Computed values

Q: What does HSE06+D3 give for C22H24S2 in P-1 (at 1 gigapascals) (remark: doubtful)?
A: The m_e* is 3.36 m_0.

Task: estimate the r²SCAN result for LiSe2V in R3m (biaxially strained by +1.5% in the (0001) plane, cell otherwise fixed).
Answer: m_e* 0.99 m_0

Task: estimate the PBEsol result for Na2CdSTe in P3m1.
Answer: m_e* 0.13 m_0

Q: What does rMS-RPBEl give for AsBa2BiO6 in Fm-3m?
A: The m_e* is 0.29 m_0.

Q: What does PBEsol+D4 give for Mg4SeTe4Zn in Cm (+1.5% isotropic strain within the (001) plane)?
A: The m_e* is 0.15 m_0.

Task: estimate the rev-vdW-DF2 result for CS14 in R-3m (at 1.5 GPa).
Answer: m_e* 0.48 m_0

Task: estimate the SG4 result for KBa2BiO5 in Immm (-1% biaxial strain in the (010) plane).
Answer: m_e* 0.75 m_0

Q: What does TM give for LaNbO6Zr in P-31c (same cell size and shape as LaTiNbO6)?
A: The m_e* is 1.71 m_0.